Relaxed structures from a DFT study of CO2 adsorbed on Rh(211) precovered with 9.4 CO per nm²

They can include metastable forms and reference structures, such as a clean host or a free molecule. Learned potentials proposed many of the starting structures, and made any amorphous part.

A slab (C11O12Rh72), relaxed in rev-vdW-DF2 with the first 36 atoms held:
95
Lattice="10.4379 0 0 -2.0876 10.227 0 0 0 27.5" pbc="T T F"
Rh 9.394 0.852 6
Rh 7.307 2.557 6
Rh 5.219 4.261 6
Rh 3.131 5.966 6
Rh 1.044 7.67 6
Rh -1.044 9.375 6
Rh 3.479 0 6.778
Rh 1.392 1.704 6.778
Rh -0.696 3.409 6.778
Rh 7.654 5.114 6.778
Rh 5.567 6.818 6.778
Rh 3.479 8.523 6.778
Rh 5.915 0.852 7.556
Rh 3.827 2.557 7.556
Rh 1.74 4.261 7.556
Rh -0.348 5.966 7.556
Rh 8.002 7.67 7.556
Rh 5.915 9.375 7.556
Rh 0 0 8.334
Rh 8.35 1.704 8.334
Rh 6.263 3.409 8.334
Rh 4.175 5.114 8.334
Rh 2.088 6.818 8.334
Rh 0 8.523 8.334
Rh 2.436 0.852 9.112
Rh 0.348 2.557 9.112
Rh 8.698 4.261 9.112
Rh 6.611 5.966 9.112
Rh 4.523 7.67 9.112
Rh 2.436 9.375 9.112
Rh 6.959 0 9.89
Rh 4.871 1.704 9.89
Rh 2.783 3.409 9.89
Rh 0.696 5.114 9.89
Rh -1.392 6.818 9.89
Rh 6.959 8.523 9.89
Rh 9.391 0.848 10.634
Rh 7.307 2.557 10.636
Rh 5.216 4.258 10.634
Rh 3.13 5.961 10.651
Rh 1.035 7.659 10.658
Rh -1.048 9.372 10.651
Rh 1.376 1.687 11.417
Rh 9.737 3.4 11.435
Rh 7.647 5.107 11.435
Rh 5.553 6.799 11.417
Rh 3.475 8.507 11.417
Rh 1.377 10.22 11.417
Rh 5.91 0.846 12.184
Rh 3.829 2.561 12.196
Rh 1.731 4.252 12.206
Rh -0.341 5.974 12.211
Rh 7.995 7.66 12.206
Rh 5.918 9.377 12.196
Rh 8.342 1.706 12.972
Rh 6.266 3.401 12.972
Rh 4.168 5.082 12.972
Rh 8.321 10.214 12.972
Rh 2.078 6.779 13.087
Rh -0.037 8.505 13.087
Rh 2.419 0.86 13.748
Rh 8.662 4.217 13.706
Rh 4.535 7.655 13.747
Rh 2.429 9.366 13.811
Rh 0.291 2.475 13.864
Rh 6.542 5.894 13.864
Rh 7.002 0.07 14.531
Rh 4.931 1.76 14.531
Rh 2.786 3.429 14.574
Rh 0.669 5.051 14.557
Rh 8.99 6.779 14.557
Rh 6.978 8.529 14.574
C 2.84 7.581 14.868
C 0.597 9.412 14.868
C -0.013 1.88 15.591
C 6.019 5.477 15.591
C 6.538 1.616 15.765
C -0.771 5.447 15.931
O 2.72 7.334 16.023
O 0.381 9.245 16.023
C 3.787 2.449 16.05
C 1.936 4.532 16.062
C 8.229 7.917 16.062
C 5.822 9.318 16.051
O -0.178 1.526 16.672
O 6.998 2.18 16.679
O 5.705 5.244 16.672
O 9.35 5.059 16.989
O 3.702 2.282 17.201
O 2.057 4.727 17.203
O 8.397 8.074 17.203
O 5.679 9.205 17.203
O 2.791 9.803 17.889
C 2.123 8.98 18.386
O 1.458 8.162 18.887

A slab (C11O12Rh72), relaxed in rev-vdW-DF2 with the first 36 atoms held:
95
Lattice="10.4379 0 0 -2.0876 10.227 0 0 0 27.5" pbc="T T F"
Rh 9.394 0.852 6
Rh 7.307 2.557 6
Rh 5.219 4.261 6
Rh 3.131 5.966 6
Rh 1.044 7.67 6
Rh -1.044 9.375 6
Rh 3.479 0 6.778
Rh 1.392 1.704 6.778
Rh -0.696 3.409 6.778
Rh 7.654 5.114 6.778
Rh 5.567 6.818 6.778
Rh 3.479 8.523 6.778
Rh 5.915 0.852 7.556
Rh 3.827 2.557 7.556
Rh 1.74 4.261 7.556
Rh -0.348 5.966 7.556
Rh 8.002 7.67 7.556
Rh 5.915 9.375 7.556
Rh 0 0 8.334
Rh 8.35 1.704 8.334
Rh 6.263 3.409 8.334
Rh 4.175 5.114 8.334
Rh 2.088 6.818 8.334
Rh 0 8.523 8.334
Rh 2.436 0.852 9.112
Rh 0.348 2.557 9.112
Rh 8.698 4.261 9.112
Rh 6.611 5.966 9.112
Rh 4.523 7.67 9.112
Rh 2.436 9.375 9.112
Rh 6.959 0 9.89
Rh 4.871 1.704 9.89
Rh 2.783 3.409 9.89
Rh 0.696 5.114 9.89
Rh -1.392 6.818 9.89
Rh 6.959 8.523 9.89
Rh 9.395 0.846 10.641
Rh 7.305 2.555 10.642
Rh 5.213 4.261 10.641
Rh 3.131 5.965 10.647
Rh 1.034 7.659 10.648
Rh -1.044 9.375 10.647
Rh 1.381 1.692 11.431
Rh 9.738 3.395 11.437
Rh 7.642 5.106 11.437
Rh 5.557 6.805 11.431
Rh 3.471 8.512 11.434
Rh 1.383 10.217 11.434
Rh 5.91 0.847 12.19
Rh 3.825 2.558 12.204
Rh 1.738 4.247 12.202
Rh -0.348 5.966 12.199
Rh 7.989 7.666 12.202
Rh 5.917 9.372 12.203
Rh 8.351 1.707 12.98
Rh 6.265 3.41 12.981
Rh 4.159 5.109 12.983
Rh 2.065 6.798 12.983
Rh -0.015 8.496 12.983
Rh 8.349 10.21 12.983
Rh 8.671 4.227 13.699
Rh 2.434 0.802 13.766
Rh 0.321 2.495 13.847
Rh 6.556 5.927 13.847
Rh 4.475 7.659 13.766
Rh 2.401 9.332 13.919
Rh 0.702 5.103 14.535
Rh 9.035 6.822 14.535
Rh 7.031 0.09 14.552
Rh 4.946 1.793 14.552
Rh 2.821 3.466 14.584
Rh 7.007 8.571 14.583
C 3.267 8.124 15.305
C 1.045 9.94 15.305
C 0.097 1.986 15.615
C 6.103 5.607 15.615
C 6.65 1.752 15.652
C 2.09 4.772 15.97
C -0.651 5.595 15.962
C 8.433 8.116 15.969
C 4.002 2.76 16.067
C 6.077 9.584 16.066
O 3.159 7.819 16.429
O 0.768 9.774 16.43
O 7.167 2.385 16.491
O -0.022 1.692 16.72
O 5.839 5.432 16.721
O 2.323 5.132 17.053
O -0.916 5.271 17.054
O -1.698 8.417 17.052
O 4.086 2.793 17.23
O 6.092 9.669 17.23
O 5.355 0.165 18.129
C 5.914 0.738 18.984
O 6.472 1.31 19.834

A slab (C11O12Rh72), relaxed in rev-vdW-DF2 with the first 36 atoms held:
95
Lattice="10.4379 0 0 -2.0876 10.227 0 0 0 27.5" pbc="T T F"
Rh 9.394 0.852 6
Rh 7.307 2.557 6
Rh 5.219 4.261 6
Rh 3.131 5.966 6
Rh 1.044 7.67 6
Rh -1.044 9.375 6
Rh 3.479 0 6.778
Rh 1.392 1.704 6.778
Rh -0.696 3.409 6.778
Rh 7.654 5.114 6.778
Rh 5.567 6.818 6.778
Rh 3.479 8.523 6.778
Rh 5.915 0.852 7.556
Rh 3.827 2.557 7.556
Rh 1.74 4.261 7.556
Rh -0.348 5.966 7.556
Rh 8.002 7.67 7.556
Rh 5.915 9.375 7.556
Rh 0 0 8.334
Rh 8.35 1.704 8.334
Rh 6.263 3.409 8.334
Rh 4.175 5.114 8.334
Rh 2.088 6.818 8.334
Rh 0 8.523 8.334
Rh 2.436 0.852 9.112
Rh 0.348 2.557 9.112
Rh 8.698 4.261 9.112
Rh 6.611 5.966 9.112
Rh 4.523 7.67 9.112
Rh 2.436 9.375 9.112
Rh 6.959 0 9.89
Rh 4.871 1.704 9.89
Rh 2.783 3.409 9.89
Rh 0.696 5.114 9.89
Rh -1.392 6.818 9.89
Rh 6.959 8.523 9.89
Rh 9.395 0.848 10.636
Rh 7.307 2.557 10.639
Rh 5.213 4.256 10.64
Rh -1.046 9.374 10.64
Rh 3.127 5.964 10.657
Rh 1.036 7.659 10.654
Rh 1.378 1.693 11.425
Rh 9.741 3.398 11.436
Rh 7.644 5.104 11.436
Rh 5.55 6.801 11.422
Rh 3.475 8.508 11.426
Rh 1.378 10.219 11.422
Rh 5.912 0.844 12.188
Rh 3.821 2.559 12.203
Rh 1.738 4.254 12.214
Rh -0.336 5.965 12.205
Rh 7.992 7.66 12.192
Rh 5.916 9.38 12.199
Rh 8.349 1.705 12.972
Rh 6.267 3.404 12.982
Rh 4.169 5.088 12.982
Rh -0.031 8.506 12.974
Rh 8.346 10.207 12.975
Rh 2.068 6.795 13.109
Rh 8.669 4.22 13.701
Rh 2.422 0.813 13.769
Rh 4.523 7.662 13.752
Rh 2.406 9.369 13.846
Rh 0.308 2.478 13.854
Rh 6.556 5.913 13.854
Rh 7.018 0.074 14.543
Rh 4.947 1.781 14.545
Rh 9.032 6.822 14.531
Rh 2.81 3.444 14.597
Rh 0.667 5.054 14.562
Rh 6.999 8.545 14.554
C 2.808 7.619 14.903
C 1.063 9.934 15.267
C 0.025 1.892 15.589
C 6.098 5.581 15.618
C 6.629 1.677 15.707
C -0.729 5.554 15.954
C 8.429 8.131 15.954
C 5.883 9.348 16.05
C 4.003 2.733 16.074
C 1.915 4.522 16.076
O 2.726 7.342 16.054
O 0.797 9.715 16.387
O 7.131 2.285 16.569
O -0.13 1.547 16.675
O 5.83 5.404 16.721
O -1.04 5.223 17.032
O -1.716 8.457 17.033
O 4.096 2.744 17.235
O 2.004 4.709 17.221
O 5.791 9.235 17.207
O 3.144 10.17 18.121
C 2.658 9.243 18.646
O 2.175 8.32 19.173

A slab (C11O12Rh72), relaxed in rev-vdW-DF2 with the first 36 atoms held:
95
Lattice="10.4379 0 0 -2.0876 10.227 0 0 0 27.5" pbc="T T F"
Rh 9.394 0.852 6
Rh 7.307 2.557 6
Rh 5.219 4.261 6
Rh 3.131 5.966 6
Rh 1.044 7.67 6
Rh -1.044 9.375 6
Rh 3.479 0 6.778
Rh 1.392 1.704 6.778
Rh -0.696 3.409 6.778
Rh 7.654 5.114 6.778
Rh 5.567 6.818 6.778
Rh 3.479 8.523 6.778
Rh 5.915 0.852 7.556
Rh 3.827 2.557 7.556
Rh 1.74 4.261 7.556
Rh -0.348 5.966 7.556
Rh 8.002 7.67 7.556
Rh 5.915 9.375 7.556
Rh 0 0 8.334
Rh 8.35 1.704 8.334
Rh 6.263 3.409 8.334
Rh 4.175 5.114 8.334
Rh 2.088 6.818 8.334
Rh 0 8.523 8.334
Rh 2.436 0.852 9.112
Rh 0.348 2.557 9.112
Rh 8.698 4.261 9.112
Rh 6.611 5.966 9.112
Rh 4.523 7.67 9.112
Rh 2.436 9.375 9.112
Rh 6.959 0 9.89
Rh 4.871 1.704 9.89
Rh 2.783 3.409 9.89
Rh 0.696 5.114 9.89
Rh -1.392 6.818 9.89
Rh 6.959 8.523 9.89
Rh 9.395 0.846 10.641
Rh 7.305 2.555 10.643
Rh 5.213 4.261 10.641
Rh 3.132 5.965 10.647
Rh 1.034 7.659 10.648
Rh -1.044 9.375 10.647
Rh 1.381 1.692 11.431
Rh 9.738 3.395 11.437
Rh 7.642 5.106 11.437
Rh 5.557 6.805 11.431
Rh 3.472 8.512 11.434
Rh 1.383 10.217 11.434
Rh 5.911 0.846 12.191
Rh 3.825 2.558 12.204
Rh 1.738 4.247 12.201
Rh -0.347 5.966 12.199
Rh 7.989 7.666 12.202
Rh 5.916 9.373 12.205
Rh 8.351 1.707 12.982
Rh 6.265 3.41 12.981
Rh 4.16 5.109 12.983
Rh 2.065 6.798 12.983
Rh -0.015 8.496 12.983
Rh 8.349 10.211 12.983
Rh 8.671 4.227 13.699
Rh 2.433 0.802 13.767
Rh 0.321 2.496 13.847
Rh 6.556 5.927 13.848
Rh 4.475 7.659 13.768
Rh 2.403 9.334 13.916
Rh 0.703 5.104 14.536
Rh 9.035 6.822 14.535
Rh 7.032 0.092 14.555
Rh 4.946 1.794 14.553
Rh 2.82 3.467 14.581
Rh 7.008 8.569 14.581
C 3.267 8.125 15.303
C 1.051 9.945 15.299
C 0.105 1.987 15.616
C 6.095 5.6 15.613
C 6.649 1.756 15.661
C 2.097 4.775 15.966
C -0.642 5.605 15.966
C 8.443 8.127 15.962
C 3.974 2.729 16.067
C 6.08 9.587 16.071
O 3.153 7.825 16.428
O 0.786 9.784 16.43
O 7.169 2.396 16.49
O -0.008 1.692 16.722
O 5.824 5.419 16.715
O 2.335 5.138 17.048
O -1.678 8.439 17.039
O -0.902 5.289 17.062
O 4.023 2.728 17.234
O 6.105 9.667 17.232
O 5.415 0.151 18.146
C 4.511 0.148 18.89
O 3.612 0.145 19.633

A slab (C11O12Rh72), relaxed in rev-vdW-DF2 with the first 36 atoms held:
95
Lattice="10.4379 0 0 -2.0876 10.227 0 0 0 27.5" pbc="T T F"
Rh 9.394 0.852 6
Rh 7.307 2.557 6
Rh 5.219 4.261 6
Rh 3.131 5.966 6
Rh 1.044 7.67 6
Rh -1.044 9.375 6
Rh 3.479 0 6.778
Rh 1.392 1.704 6.778
Rh -0.696 3.409 6.778
Rh 7.654 5.114 6.778
Rh 5.567 6.818 6.778
Rh 3.479 8.523 6.778
Rh 5.915 0.852 7.556
Rh 3.827 2.557 7.556
Rh 1.74 4.261 7.556
Rh -0.348 5.966 7.556
Rh 8.002 7.67 7.556
Rh 5.915 9.375 7.556
Rh 0 0 8.334
Rh 8.35 1.704 8.334
Rh 6.263 3.409 8.334
Rh 4.175 5.114 8.334
Rh 2.088 6.818 8.334
Rh 0 8.523 8.334
Rh 2.436 0.852 9.112
Rh 0.348 2.557 9.112
Rh 8.698 4.261 9.112
Rh 6.611 5.966 9.112
Rh 4.523 7.67 9.112
Rh 2.436 9.375 9.112
Rh 6.959 0 9.89
Rh 4.871 1.704 9.89
Rh 2.783 3.409 9.89
Rh 0.696 5.114 9.89
Rh -1.392 6.818 9.89
Rh 6.959 8.523 9.89
Rh 9.394 0.848 10.636
Rh 7.307 2.557 10.639
Rh 5.213 4.255 10.64
Rh -1.047 9.374 10.641
Rh 3.127 5.964 10.657
Rh 1.036 7.659 10.653
Rh 1.378 1.692 11.426
Rh 9.74 3.397 11.436
Rh 7.644 5.105 11.436
Rh 5.55 6.801 11.422
Rh 3.475 8.508 11.427
Rh 1.379 10.219 11.424
Rh 5.912 0.844 12.187
Rh 3.82 2.559 12.203
Rh 1.737 4.253 12.214
Rh -0.336 5.965 12.204
Rh 7.992 7.66 12.192
Rh 5.917 9.378 12.199
Rh 8.348 1.705 12.971
Rh 6.267 3.405 12.981
Rh 4.168 5.088 12.982
Rh -0.03 8.505 12.973
Rh 8.346 10.206 12.976
Rh 2.068 6.795 13.104
Rh 8.668 4.22 13.701
Rh 2.423 0.811 13.77
Rh 4.522 7.662 13.752
Rh 0.308 2.477 13.853
Rh 6.555 5.914 13.853
Rh 2.406 9.366 13.85
Rh 7.02 0.074 14.541
Rh 4.947 1.782 14.543
Rh 9.031 6.822 14.528
Rh 2.811 3.445 14.598
Rh 0.667 5.053 14.56
Rh 6.997 8.548 14.561
C 2.808 7.616 14.908
C 1.076 9.943 15.281
C 0.03 1.895 15.59
C 6.105 5.59 15.62
C 6.635 1.69 15.685
C -0.743 5.537 15.943
C 8.434 8.124 15.955
C 4.023 2.76 16.068
C 1.901 4.508 16.078
O 2.718 7.322 16.052
C 5.934 9.414 16.056
O 0.807 9.733 16.399
O 7.139 2.299 16.548
O -0.123 1.555 16.678
O 5.844 5.417 16.727
O 9.375 5.198 17.016
O -1.705 8.444 17.035
O 4.14 2.795 17.228
O 1.978 4.68 17.227
O 5.88 9.373 17.222
O 5.24 0.022 18.081
C 5.784 0.555 18.971
O 6.327 1.087 19.857
